First-principles data

* Ag₂CdSiTe₃Se [#8]: HSE06+D3 formation energy -0.23 eV/atom
* Ba₄AgHgGeSb [#123]: r²SCAN formation energy -0.74 eV/atom
* Zn₃BeAlAsS₄ [#5]: r²SCAN formation energy -0.92 eV/atom
* 2H-BaMnO3 [P63/mmc]: r2SCAN+rVV10 formation energy -2.69 eV/atom
* Ag₄Si₅O₁₂ [#82]: r²SCAN formation energy -2.12 eV/atom
* ScAg₃Hg₂ intermetallic [#12]: r²SCAN formation energy -0.16 eV/atom
* Fe₂CoSn intermetallic [#63]: r²SCAN formation energy 0.07 eV/atom
* tantalum molybdenum sulfide (TaMoS₄) [#57]: r²SCAN formation energy -1.08 eV/atom
* scandium nickel antimonide (Sc₄NiSb₄) [#215]: r²SCAN formation energy -1.03 eV/atom
* TlIn₂GaO₄(OH)₄ [#4]: HSE06+D3 formation energy -1.36 eV/atom
* LiYMgBN₃ [#156]: r²SCAN formation energy -1.25 eV/atom
* C54 TiSi₂ [#70]: r²SCAN formation energy -0.52 eV/atom [measured: formation enthalpy = -42.9 kcal/mol (298 K)]